Calculated properties

Crystal, Space group, System, Method, E_surf [J m-2]
TlHP2O7, No. 14, (11-1) facet, r2SCAN+rVV10, 0.49